diamond cubic Si in Fd-3m, Ga on Si's site next to Zn on Si's site, charge 0, spin 1/2, about Cs symmetry, nucleus: Si with 1 Zn at 2.32 Å and 3 Si at 2.33 to 2.36 Å, 4.06 Å from the atom with the most spin by HSE06 hybrid DFT (remark: probably depends on the cell's size) => Voronoi atomic spin population ρ 0.001 electrons, s-orbital spin population in the atom's PAW sphere -0.002 electrons, Nd↑ − Nd↓ in the atom's PAW sphere 0.002 electrons